{"compound": "NiSi64", "space_group": "R-3m", "method": "r2SCAN", "volume per atom [Å³ per atom]": 19.9}
{"compound": "TlAlSn2F8 (thallium aluminum tin fluoride)", "space_group": "P-1, No. 2", "method": "r2SCAN", "DOS effective mass m_d* of the conduction band [m0]": 2.0, "effective density of states in the conduction band at 300 K [per cm³]": 7.2e+19, "CB1–CB2 separation [eV]": 0.70, "hole effective mass [m0]": 1.8, "hole density-of-states effective mass [m0]": 5.2, "effective DOS N_v (T = 300 K) [per cm³]": 3e+20}